Computed values

compound & symmetry & case & method & remark & result \\
\hline
cubic Laves phase TaCr$_2$ & - & substitutional Mo on the Ta site (MoTa), Mo doping level: 12.5% & MS2 & - & electronic density of states near the Fermi level (within about 0.4 eV) 1.001 states/eV per atom \\
Ti$_2$TlC MAX phase & - & substitutional B on the C site (BC), substituted fraction x = 1/8 & SG4 & - & electronic density of states near the Fermi level (within about 0.4 eV) 0.398 states/eV per atom \\
HfRe3S4Te4 & R3m & - & r²SCAN+rVV10 & - & electronic density of states near the Fermi level (within about 0.4 eV) 0.430 states/eV per atom \\
NbW$_4$Mo & P3m1, No. 156 & neutral Mo vacancy defect (VMo), supercell of 36 atoms & DFT-HSE06 & - & electronic density of states near the Fermi level (within about 0.4 eV) 0.400 states/eV per atom \\
La$_2$Au$_4$AgGe$_3$ & P$\bar{4}$m2, No. 115 & neutral Ge-on-Au antisite (GeAu) (site 2 of 3), supercell of 30 atoms & DFT-PBEsol & - & electronic density of states near the Fermi level (within about 0.4 eV) 0.398 states/eV per atom \\
Ti3Cr3CN5 & P3m1 & neutral N vacancy (site 4 of 5), 48-atom cell & r²SCAN+rVV10 & not the ground state & electronic density of states near the Fermi level (within about 0.4 eV) 0.367 states/eV per atom; electron spin polarization in an energy window around E$_F$ 28.68 %; M$_{tot}$ per cell 32.67 μB; highest spin moment of any atom 2.586 μB \\
Fe$_3$Co$_2$Ni$_3$B$_4$ & Cm, No. 8 & - & optPBE-vdW & - & electronic density of states near the Fermi level (within about 0.4 eV) 0.832 states/eV per atom; electron spin polarization in an energy window around E$_F$ -29.52 %; highest spin moment of any atom 1.874 μB \\
ZrTa4C3 & P63/mmc & - & SOGGA11 & - & electronic density of states near the Fermi level (within about 0.4 eV) 0.509 states/eV per atom; elastic stiffness constant C$_{11}$ 341.5 GPa; elastic stiffness constant C$_{12}$ 208.7 GPa; elastic stiffness constant C$_{13}$ 109.2 GPa; elastic stiffness constant C$_{33}$ 361.4 GPa; elastic stiffness constant C$_{44}$ -27.61 GPa \\
Hf6PtSn & Pm-3 & Au substituting for Pt, 1 in 4 & DFT-PBEsol & - & electronic density of states near the Fermi level (within about 0.4 eV) 0.900 states/eV per atom \\
hexagonal Sb2Te & P-3m1 & Nb substituting for Sb (site 3 of 3), 1 in 24 & r²SCAN+rVV10 & - & electronic density of states near the Fermi level (within about 0.4 eV) 0.309 states/eV per atom \\
hcp Mg & P63/mmc & Sn substituting for Mg, 1 in 36 & DFT-PBEsol & - & electronic density of states near the Fermi level (within about 0.4 eV) 0.383 states/eV per atom \\
TiTa3NbC5 & Cm & neutral Ta vacancy (site 3 of 3), 30-atom cell & optB88-vdW & - & electronic density of states near the Fermi level (within about 0.4 eV) 0.272 states/eV per atom \\
Co$_3$Si & P6$_3$/mmc, No. 194 & substitutional Ti on the Co site (TiCo), substituted fraction x = 1/18 & DFT-HSE06 & - & electronic density of states near the Fermi level (within about 0.4 eV) 0.428 states/eV per atom \\
Fe3Pd13 & Amm2 & Cu substituting for Pd (site 3 of 7), 1 in 26 & DFT-r2SCAN & - & electronic density of states near the Fermi level (within about 0.4 eV) 0.720 states/eV per atom; electron spin polarization in an energy window around E$_F$ -47.80 %; highest spin moment of any atom 3.579 μB \\
CoNi3Al4 & Pmmm & Zn substituting for Al (next to 4 Co and 4 Ni), 1 in 16 & DFT-r2SCAN & - & electronic density of states near the Fermi level (within about 0.4 eV) 0.489 states/eV per atom \\
WAl$_5$ & P6$_3$22, No. 182 & - & OFR2 & - & electronic density of states near the Fermi level (within about 0.4 eV) 0.199 states/eV per atom \\